Calculated properties

Crystal	Symmetry	System	Theory	Remark	S (300 K, doping 1e+18 cm⁻³) [μV K⁻¹]	S (300 K, doping 1e+19 cm⁻³) [μV K⁻¹]	S (300 K, doping 1e+20 cm⁻³) [μV K⁻¹]	S (300 K, doping 1e+21 cm⁻³) [μV K⁻¹]
ZnInAlF6	Imma	holes	r²SCAN with spin–orbit coupling	The holes are so heavy that they may hop rather than move in bands, which the calculation assumes	774	575	377	175
copper gallium sulfide	Pmn2₁	positive charge carriers (holes)	r²SCAN with spin–orbit coupling	The undoped crystal's own electrons and holes change the coefficient by 10 μV/K or more up to 10¹⁹ per cm³ at 300 K, up to 10²⁰ at 600 K and up to 10²⁰ at 900 K, and the second set's often at heavier doping and lower temperature too. Those values, of which some even have their sign reversed, hang on the gap, and on giving electrons and holes the same relaxation time. r2SCAN can close a real gap. HSE06 gives these bands a gap of 0.73 eV	-23	117	136	20
NaDySe₂	R-3m	conduction electrons	r²SCAN with spin–orbit coupling	-	-526	-330	-149	-41
BaCuScTe₃	Cmcm	positive charge carriers (holes)	r²SCAN with spin–orbit coupling	The undoped crystal's own electrons and holes change the coefficient by 10 μV/K or more up to 10¹⁹ per cm³ at 600 K and up to 10¹⁹ at 900 K, and the second set's often at heavier doping and lower temperature too. Those values hang on the gap, and on giving electrons and holes the same relaxation time. r2SCAN usually makes a gap too narrow. HSE06 gives these bands a gap of 0.60 eV	347	169	67	20